Computed values

thermal ALD recipe for Mo on Mo(110) that doses Mo(CH2CHCH2)Cp(CO)2, O₂ and CH₃OH in that order, doses: 10 Pa for 2 s then 100 Pa for 10 s then 100 Pa for 10 s, with 5 s purges by a mean-field microkinetic model on r2SCAN+rVV10//rev-vdW-DF2 (worse than guessing on published processes) (remark: this model missed its lab check; the precursor already loosens a ligand as it lands; the model has no sink for the precursor's carbon, so any that stays limits growth; saturation is unsure, as dense layers rebuild the surface; self-limited growth, with solid MoO2 favoured) → net Mo deposition per ALD cycle at 200 °C 0.95 atoms/nm²